Calculated properties

PBEsol predicts that the (010) surface of Al3NPSb (Cm) (3.6 Å film) has an EA of 3.90 eV.
r2SCAN+rVV10 gives the (11-20) surface plane of trigonal SnGeSi (#156) (4.2 Å thick hydrogen-passivated film) an EA of 2.93 eV.
PBE gives the (100) surface plane of tetragonal intermetallic CaMnBi2 (#129) (4.6 Å thick) (remark: not the ground state) a mean density of states in a window of roughly ±0.2 eV centred on E_F of 0.490 states/eV per atom, a spin polarization ratio near the Fermi energy of -32.09 % and a highest spin magnetic moment among all atomic sites of 3.663 μB.
PBEsol gives rhombohedral indium gallium telluride InGaTe2 (#166) an average volume per atom of 26.6 Å³ per atom.